Calculations on an O atom (bonded to 2 In and 1 Ga; 4.00 Å from the defect) at an O vacancy (charge 0; the missing O was bonded to 1 In and 2 Ga; nearest metals Ga at 1.5 Å, In at 1.9 Å, Ga at 2.7 Å, Zn at 3.2 Å and Zn at 3.3 Å) in amorphous InGaZnO4 with a low mass density of 4.75 g cm⁻³ with r2SCAN (remark: such values missed their lab check; a learned potential made the glass) yield a C_Q(¹⁷O) of 4.22 MHz and a η (EFG) of 0.45.